Q: What does DFT (r2SCAN) give for an O atom (bonded to 1 In and 2 Ga; 3.34 Å from the defect) at an O vacancy (charge 0; the missing O was bonded to 3 Ga; nearest metals Ga at 1.5 Å, Ga at 1.8 Å, Ga at 2.4 Å, Ga at 2.9 Å and In at 3.6 Å) in amorphous In-Ga oxide (In:Ga = 1:5) (remark: not checked against measurements; a learned potential made the glass; with the core hole its sign may differ)?
A: The O 1s XPS binding energy shift (initial-state approximation) referenced to the mean of all O sites in the defect-free film is 0.25 eV and the initial-state oxygen 1s core-electron binding energy minus that of the same atom without the defect is 0.05 eV.

Q: What does DFT (r2SCAN) give for an O atom (neighbours Ga at 1.87 Å (which has 4 O), In at 2.20 Å (6 O), Zn at 2.22 Å (5 O), In at 2.24 Å (6 O)) in amorphous 2:3:1 indium-gallium-zinc oxide (defect-free, melt-quenched sample 7) (remark: not checked against measurements; a learned potential made the glass)?
A: The O 1s XPS binding energy shift (initial-state approximation) referenced to the mean of all O sites in the defect-free film is -0.01 eV.

Task: estimate the DFT (r2SCAN) result for an O atom (bonded to 4 Zn; 3.02 Å from the defect) at an O vacancy holding two H (charge +2; as one H on metal and a hydroxyl; the missing O was bonded to 1 In and 3 Zn; nearest metals In at 1.9 Å, Zn at 2.2 Å, Zn at 2.2 Å, Zn at 2.3 Å and In at 3.3 Å) in non-crystalline In-Zn oxide of metal composition In:Zn = 1:3 (remark: not checked against measurements; a learned potential made the glass; without the cell's charged background, about 0.2 eV higher per unit of positive charge; with the core hole its sign may differ).
Answer: O 1s XPS binding energy shift (initial-state approximation) referenced to the mean of all O sites in the defect-free film 0.34 eV and initial-state oxygen 1s core-electron binding energy minus that of the same atom without the defect 0.34 eV

Q: What does DFT (r2SCAN) give for an O atom (bonded to 1 Ga and 2 Zn; 2.33 Å from the defect) at interstitial H (charge +1; as a hydroxyl; nearest metals Zn at 2.5 Å, Zn at 2.5 Å, Zn at 2.5 Å, Zn at 2.8 Å and Zn at 2.8 Å) in non-crystalline Ga-Zn oxide of metal composition Ga:Zn = 1:2 (remark: not checked against measurements; a learned potential made the glass; without the cell's charged background, about 0.2 eV higher per unit of positive charge; with the core hole its sign may differ)?
A: The O 1s XPS binding energy shift (initial-state approximation) referenced to the mean of all O sites in the defect-free film is -0.06 eV and the initial-state oxygen 1s core-electron binding energy minus that of the same atom without the defect is 0.28 eV.

Q: What does DFT (r2SCAN) give for an O atom (bonded to 2 Ga and 2 Zn; 3.96 Å from the defect) at interstitial H (charge -1; as a hydroxyl; nearest metals Zn at 2.2 Å, Zn at 2.3 Å, Zn at 2.4 Å, Zn at 2.5 Å and Zn at 2.8 Å) in non-crystalline Ga-Zn oxide of metal composition Ga:Zn = 1:1 (remark: not checked against measurements; a learned potential made the glass; metals trap two of the electrons; includes a lasting rearrangement of the glass; without the cell's charged background, about 0.2 eV higher per unit of positive charge; with the core hole its sign may differ)?
A: The O 1s XPS binding energy shift (initial-state approximation) referenced to the mean of all O sites in the defect-free film is 0.02 eV and the initial-state oxygen 1s core-electron binding energy minus that of the same atom without the defect is 0.15 eV.

Task: estimate the DFT (r2SCAN) result for an O atom (bonded to 3 In; 3.69 Å from the defect) at an O vacancy holding one H (charge -1; as H on metal; the missing O was bonded to 2 In and 2 Zn; nearest metals Zn at 1.7 Å, In at 1.9 Å, Zn at 2.2 Å, In at 2.4 Å and Zn at 3.3 Å) in amorphous 3:1:1 indium-gallium-zinc oxide (remark: not checked against measurements; a learned potential made the glass; it may ionize in a larger cell; metals trap two of the electrons, and in HSE06 such forms are almost never as stable as charge +1; without the cell's charged background, about 0.2 eV higher per unit of positive charge; with the core hole its sign may differ).
Answer: O 1s XPS binding energy shift (initial-state approximation) referenced to the mean of all O sites in the defect-free film -0.22 eV and initial-state oxygen 1s core-electron binding energy minus that of the same atom without the defect -0.15 eV

Q: What does DFT (r2SCAN) give for an O atom (bonded to 2 In, 1 Ga and 1 Zn; to 2 In and 1 Zn without the defect; 3.88 Å from the defect) at an O vacancy holding two H (charge +2; as one H on metal and a hydroxyl; the missing O was bonded to 1 In, 1 Ga and 1 Zn; nearest metals Zn at 1.9 Å, Ga at 2.1 Å, In at 2.9 Å, Ga at 3.3 Å and Ga at 3.3 Å) in amorphous In-Ga-Zn oxide (In:Ga:Zn = 1:2:1) (remark: not checked against measurements; a learned potential made the glass; without the cell's charged background, about 0.2 eV higher per unit of positive charge; with the core hole its sign may differ)?
A: The O 1s XPS binding energy shift (initial-state approximation) referenced to the mean of all O sites in the defect-free film is 0.40 eV and the initial-state oxygen 1s core-electron binding energy minus that of the same atom without the defect is 1.25 eV.

Q: What does DFT (r2SCAN) give for an O atom (bonded to 2 Ga and 1 Zn; 3.13 Å from the defect) (the lower in shift of 2 such) at an O vacancy holding two H (charge +2; as one H on metal and a hydroxyl; the missing O was bonded to 2 Ga and 2 Zn; nearest metals Ga at 1.9 Å, Zn at 1.9 Å, Ga at 2.4 Å, Zn at 2.5 Å and Zn at 3.3 Å) in amorphous Ga-Zn oxide (Ga:Zn = 2:1) (remark: not checked against measurements; a learned potential made the glass; without the cell's charged background, about 0.2 eV higher per unit of positive charge; with the core hole its sign may differ)?
A: The O 1s XPS binding energy shift (initial-state approximation) referenced to the mean of all O sites in the defect-free film is -0.42 eV and the initial-state oxygen 1s core-electron binding energy minus that of the same atom without the defect is -0.30 eV.

Task: estimate the DFT (r2SCAN) result for an O atom (bonded to 2 In and 1 Ga; 3.28 Å from the defect) at interstitial H (charge -1; as a hydroxyl; nearest metals Ga at 2.3 Å, Zn at 2.4 Å, Zn at 2.5 Å, Zn at 2.6 Å and In at 2.6 Å) in a-InGaZnO₄ (cooling rate 3 K/ps) (remark: not checked against measurements; a learned potential made the glass; it may ionize in a larger cell; metals trap two of the electrons, and in HSE06 such forms are almost never as stable as charge +1; without the cell's charged background, about 0.2 eV higher per unit of positive charge; with the core hole its sign may differ).
Answer: O 1s XPS binding energy shift (initial-state approximation) referenced to the mean of all O sites in the defect-free film -0.04 eV and initial-state oxygen 1s core-electron binding energy minus that of the same atom without the defect 0.18 eV

Q: What does DFT (r2SCAN) give for an O atom (bonded to 2 In and 2 Ga; 3.17 Å from the defect) at interstitial H (charge -1; as a hydroxyl; nearest metals Ga at 2.5 Å, Zn at 2.5 Å, Zn at 2.6 Å, Ga at 2.7 Å and In at 2.9 Å) in amorphous 1:3:2 indium-gallium-zinc oxide (remark: not checked against measurements; a learned potential made the glass; metals trap two of the electrons, and in HSE06 such forms are almost never as stable as charge +1; includes a lasting rearrangement of the glass; without the cell's charged background, about 0.2 eV higher per unit of positive charge; with the core hole its sign may differ)?
A: The O 1s XPS binding energy shift (initial-state approximation) referenced to the mean of all O sites in the defect-free film is -0.14 eV and the initial-state oxygen 1s core-electron binding energy minus that of the same atom without the defect is 0.08 eV.

Task: estimate the DFT (r2SCAN) result for an O atom (bonded to 2 Ga and 1 Zn; 3.07 Å from the defect) at interstitial H (charge -1; as a hydroxyl; nearest metals Zn at 2.5 Å, Ga at 2.5 Å, Ga at 2.6 Å, Ga at 2.6 Å and Ga at 2.8 Å) in non-crystalline Ga-Zn oxide of metal composition Ga:Zn = 5:1 (remark: not checked against measurements; a learned potential made the glass; metals trap two of the electrons; without the cell's charged background, about 0.2 eV higher per unit of positive charge; with the core hole its sign may differ).
Answer: O 1s XPS binding energy shift (initial-state approximation) referenced to the mean of all O sites in the defect-free film -0.17 eV and initial-state oxygen 1s core-electron binding energy minus that of the same atom without the defect 0.20 eV

Task: estimate the DFT (r2SCAN) result for an O atom (bonded to 3 Ga; 2.92 Å from the defect) at interstitial H (charge -1; as H on metal; nearest metals Ga at 1.5 Å, Ga at 2.4 Å, Ga at 3.1 Å, Ga at 3.2 Å and Ga at 3.3 Å) in non-crystalline Ga₂O₃ (remark: not checked against measurements; a learned potential made the glass; usually not the lowest form at this charge; without the cell's charged background, about 0.2 eV higher per unit of positive charge; with the core hole its sign may differ).
Answer: O 1s XPS binding energy shift (initial-state approximation) referenced to the mean of all O sites in the defect-free film -0.85 eV and initial-state oxygen 1s core-electron binding energy minus that of the same atom without the defect -0.16 eV

Q: What does DFT (r2SCAN) give for an O atom (bonded to 3 In and 1 Zn; 3.54 Å from the defect) at interstitial H (charge -1; as H on metal; nearest metals In at 1.8 Å, In at 2.1 Å, Zn at 3.0 Å, In at 3.1 Å and In at 3.4 Å) in amorphous 4:1:1 indium-gallium-zinc oxide (remark: not checked against measurements; a learned potential made the glass; usually not the lowest form at this charge; without the cell's charged background, about 0.2 eV higher per unit of positive charge; with the core hole its sign may differ)?
A: The O 1s XPS binding energy shift (initial-state approximation) referenced to the mean of all O sites in the defect-free film is 0.28 eV and the initial-state oxygen 1s core-electron binding energy minus that of the same atom without the defect is 0.08 eV.

Task: estimate the DFT (r2SCAN) result for an O atom (bonded to 1 In, 1 Ga and 1 Zn; 2.71 Å from the defect) at an O vacancy holding one H (charge -1; as H on metal; the missing O was bonded to 2 Ga and 1 Zn; nearest metals Ga at 1.5 Å, Ga at 1.5 Å, Zn at 2.1 Å, Zn at 3.5 Å and Zn at 3.6 Å) in amorphous 1:4:1 indium-gallium-zinc oxide (remark: not checked against measurements; a learned potential made the glass; metals trap two of the electrons, and in HSE06 such forms are almost never as stable as charge +1; without the cell's charged background, about 0.2 eV higher per unit of positive charge; with the core hole its sign may differ).
Answer: O 1s XPS binding energy shift (initial-state approximation) referenced to the mean of all O sites in the defect-free film -0.60 eV and initial-state oxygen 1s core-electron binding energy minus that of the same atom without the defect 0.17 eV

Task: estimate the DFT (r2SCAN) result for an O atom (bonded to 2 In and 2 Zn; 2.48 Å from the defect) at an O vacancy holding one H (charge +1; as H on metal; the missing O was bonded to 2 In and 2 Zn; nearest metals In at 1.9 Å, Zn at 2.0 Å, Zn at 2.2 Å, In at 3.0 Å and Ga at 3.0 Å) in amorphous 1:1:4 indium-gallium-zinc oxide (remark: not checked against measurements; a learned potential made the glass; without the cell's charged background, about 0.2 eV higher per unit of positive charge; with the core hole its sign may differ).
Answer: O 1s XPS binding energy shift (initial-state approximation) referenced to the mean of all O sites in the defect-free film -0.29 eV and initial-state oxygen 1s core-electron binding energy minus that of the same atom without the defect 0.36 eV

Task: estimate the DFT (r2SCAN) result for an O atom (bonded to 3 In and 1 Zn; to 1 In and 2 Zn without the defect; 2.65 Å from the defect) at interstitial H (charge -1; as H on metal; nearest metals Zn at 1.7 Å, In at 1.9 Å, Zn at 2.8 Å, Zn at 3.0 Å and Zn at 3.4 Å) in non-crystalline In-Zn oxide of metal composition In:Zn = 2:1 (remark: not checked against measurements; a learned potential made the glass; usually not the lowest form at this charge; includes a lasting rearrangement of the glass; without the cell's charged background, about 0.2 eV higher per unit of positive charge; with the core hole its sign may differ).
Answer: O 1s XPS binding energy shift (initial-state approximation) referenced to the mean of all O sites in the defect-free film -0.46 eV and initial-state oxygen 1s core-electron binding energy minus that of the same atom without the defect -0.18 eV

Task: estimate the DFT (r2SCAN) result for an O atom (bonded to 3 In and 1 Zn; 3.72 Å from the defect) at an O vacancy (charge +2; the missing O was bonded to 1 In, 1 Ga and 2 Zn; nearest metals Zn at 1.9 Å, Zn at 2.2 Å, Ga at 2.4 Å, In at 2.6 Å and Zn at 3.1 Å) in amorphous 5:1:6 indium-gallium-zinc oxide (remark: not checked against measurements; a learned potential made the glass; without the cell's charged background, about 0.2 eV higher per unit of positive charge; with the core hole its sign may differ).
Answer: O 1s XPS binding energy shift (initial-state approximation) referenced to the mean of all O sites in the defect-free film -0.08 eV and initial-state oxygen 1s core-electron binding energy minus that of the same atom without the defect 0.07 eV

Q: What does DFT (r2SCAN) give for an O atom (bonded to 1 In and 2 Ga; 3.13 Å from the defect) at interstitial H (charge +1; as a hydroxyl; nearest metals In at 2.5 Å, Ga at 2.5 Å, Zn at 2.9 Å, In at 2.9 Å and In at 3.1 Å) in amorphous 5:1:3 indium-gallium-zinc oxide (remark: not checked against measurements; a learned potential made the glass; includes a lasting rearrangement of the glass; without the cell's charged background, about 0.2 eV higher per unit of positive charge; with the core hole its sign may differ)?
A: The O 1s XPS binding energy shift (initial-state approximation) referenced to the mean of all O sites in the defect-free film is 0.62 eV and the initial-state oxygen 1s core-electron binding energy minus that of the same atom without the defect is 0.03 eV.

Q: What does DFT (r2SCAN) give for an O atom (bonded to 2 In, 1 Ga and 1 Zn; 3.97 Å from the defect) at an O vacancy holding two H (charge +2; as one H on metal and a hydroxyl; the missing O was bonded to 2 In and 1 Ga; nearest metals In at 2.0 Å, In at 2.1 Å, Ga at 2.8 Å, Ga at 3.0 Å and Ga at 3.4 Å) in amorphous 3:2:1 indium-gallium-zinc oxide (remark: not checked against measurements; a learned potential made the glass; without the cell's charged background, about 0.2 eV higher per unit of positive charge; with the core hole its sign may differ)?
A: The O 1s XPS binding energy shift (initial-state approximation) referenced to the mean of all O sites in the defect-free film is 0.29 eV and the initial-state oxygen 1s core-electron binding energy minus that of the same atom without the defect is -0.03 eV.

Task: estimate the DFT (r2SCAN) result for an O atom (bonded to 2 In and 1 Ga; 3.33 Å from the defect) at an O vacancy (charge 0; the missing O was bonded to 2 In and 2 Ga; nearest metals Ga at 1.7 Å, In at 2.3 Å, Ga at 2.4 Å, In at 2.5 Å and Ga at 3.5 Å) in non-crystalline In-Ga oxide of metal composition In:Ga = 3:1 (remark: not checked against measurements; a learned potential made the glass; the structure isn't a minimum in HSE06; it may ionize in a larger cell; with the core hole its sign may differ).
Answer: O 1s XPS binding energy shift (initial-state approximation) referenced to the mean of all O sites in the defect-free film -0.05 eV and initial-state oxygen 1s core-electron binding energy minus that of the same atom without the defect 0.08 eV

Task: estimate the DFT (r2SCAN) result for an O atom (bonded to 4 In; 3.02 Å from the defect) at an O vacancy (charge +2; the missing O was bonded to 2 In and 1 Zn; nearest metals Zn at 2.3 Å, In at 2.5 Å, In at 2.9 Å, Zn at 3.2 Å and In at 3.2 Å) in non-crystalline In-Zn oxide of metal composition In:Zn = 5:1 (remark: not checked against measurements; a learned potential made the glass; without the cell's charged background, about 0.2 eV higher per unit of positive charge; with the core hole its sign may differ).
Answer: O 1s XPS binding energy shift (initial-state approximation) referenced to the mean of all O sites in the defect-free film 0.68 eV and initial-state oxygen 1s core-electron binding energy minus that of the same atom without the defect 0.11 eV

Task: estimate the DFT (r2SCAN) result for an O atom (bonded to 4 Zn; to 1 In and 2 Zn without the defect; 2.80 Å from the defect) at interstitial H (charge -1; as a hydroxyl; nearest metals Zn at 2.2 Å, Zn at 2.4 Å, Zn at 2.5 Å, In at 2.7 Å and In at 2.7 Å) in non-crystalline In-Zn oxide of metal composition In:Zn = 1:2 (remark: not checked against measurements; a learned potential made the glass; metals trap two of the electrons, and in HSE06 such forms are almost never as stable as charge +1; includes a lasting rearrangement of the glass; without the cell's charged background, about 0.2 eV higher per unit of positive charge; with the core hole its sign may differ).
Answer: O 1s XPS binding energy shift (initial-state approximation) referenced to the mean of all O sites in the defect-free film 0.12 eV and initial-state oxygen 1s core-electron binding energy minus that of the same atom without the defect 0.62 eV

Task: estimate the DFT (r2SCAN) result for an O atom (bonded to 4 Zn; 3.18 Å from the defect) at an O vacancy holding one H (charge -1; as H on metal; the missing O was bonded to 2 In and 1 Ga; nearest metals In at 1.9 Å, Ga at 1.9 Å, In at 2.4 Å, Zn at 2.6 Å and Zn at 3.3 Å) in amorphous 2:1:3 indium-gallium-zinc oxide (remark: not checked against measurements; a learned potential made the glass; it may ionize in a larger cell; metals trap two of the electrons, and in HSE06 such forms are almost never as stable as charge +1; without the cell's charged background, about 0.2 eV higher per unit of positive charge; with the core hole its sign may differ).
Answer: O 1s XPS binding energy shift (initial-state approximation) referenced to the mean of all O sites in the defect-free film 0.14 eV and initial-state oxygen 1s core-electron binding energy minus that of the same atom without the defect 0.07 eV

Q: What does DFT (r2SCAN) give for an O atom (bonded to 2 Ga and 1 Zn; 3.39 Å from the defect) at an O vacancy holding two H (charge +2; as one H on metal and a hydroxyl; the missing O was bonded to 1 Ga and 2 Zn; nearest metals Ga at 1.9 Å, Zn at 2.0 Å, Zn at 2.5 Å, Ga at 3.3 Å and Zn at 3.4 Å) in amorphous 1:1:2 indium-gallium-zinc oxide (remark: not checked against measurements; a learned potential made the glass; without the cell's charged background, about 0.2 eV higher per unit of positive charge; with the core hole its sign may differ)?
A: The O 1s XPS binding energy shift (initial-state approximation) referenced to the mean of all O sites in the defect-free film is 1.02 eV and the initial-state oxygen 1s core-electron binding energy minus that of the same atom without the defect is 0.69 eV.